TiNbWAg (Pmmm, #47) (fixed TiNbWRu cell) was studied in r²SCAN, where its mean distance to the nearest neighbour equals 2.718 Å and its mean distance from the Ag site to its 8 nearest neighbours equals 2.733 Å.